Simulation summary

- amorphous Ga-Zn oxide (Ga:Zn = 1:2), O atom (neighbours Zn at 1.91 Å (which has 4 O), Zn at 1.91 Å (4 O), Zn at 1.95 Å (4 O)), defect-free, quenched sample 4: DFT-r2SCAN (remark: not checked against measurements; a learned potential made the glass) O 1s binding energy shift in the initial-state approximation, relative to the O mean in the pristine film -0.59 eV
- gas-phase dissociative electron attachment e⁻ + MgCp(iPr) → Mg(iPr) + Cp⁻: PBE0-D3(BJ)//ωB97X-D3(BJ) (remark: not checked against measurements) 0 K thermochemical threshold energy 1.68 eV
- amorphous In-Zn-O with In:Zn = 1:5, O atom (bonded to 4 Zn; 2.23 Å from the defect) at an O vacancy holding one H (charge +1; as H on metal; the missing O was bonded to 4 Zn; nearest metals Zn at 1.9 Å, Zn at 2.0 Å, Zn at 2.1 Å, Zn at 3.1 Å and Zn at 3.1 Å): HSE06 on r2SCAN geometries (remark: such values missed their lab check; a learned potential made the glass) C_Q(¹⁷O) -2.03 MHz
- Co$_{65}$Ta$_{35}$ (amorphous), melt-quenched, begun with parallel moments: DFT-PBEsol (remark: from only two cells; a learned potential made the glass) approximate Co contribution to the projected density of states at the Fermi level 80 %, approximate Ta contribution to the projected density of states at the Fermi level 20 %